formula, space group, system, theory, result
hexagonal Cr5BSi3, P6_3/mcm, "Ge incorporated on the Si sublattice (GeSi), substituted fraction x = 1/12", PBEsol, a-axis lattice constant 6.956 Å; unit cell dimension c 4.649 Å; average of the 13 shortest interatomic distances from the doping site 2.605 Å; relative change in volume per atom 0.671 %
tetragonal SnSr2Sb2, P4/mbm, "(100) face, 8.2 Å slab", HSE06, theoretical band gap 0.00 eV